Mn2NiPdAl4 in Pmmm, orthorhombic (1 + 1 superlattice) was studied in GGA-PBEsol, where its D(E) averaged from about 0.4 eV below to about 0.4 eV above EF equals 0.498 states/eV per atom, its spin polarization near the Fermi level equals -31.84 %, its largest local magnetic moment (spin contribution) equals 2.221 μ_B, its E_MAE (easy axis > 0) equals 0.115 meV per atom, its magnetocrystalline anisotropy energy density (positive for an easy axis) equals 1.436 MJ/m³ and its orbital moment of the most magnetic element equals 0.026 μ_B.